DFT results

SiH3 on O-precovered Ru(0001) (11.8 O/nm²) (lateral cell area: 1.02 nm²) was studied in rev-vdW-DF2, where its smallest bond length between Si of the adsorbate and Ru of the surface equals 2.43 angstrom, its smallest bond length between H of the adsorbate and Ru of the surface equals 1.75 angstrom and its maximum Si–H bond distance in the adsorbate equals 1.68 angstrom.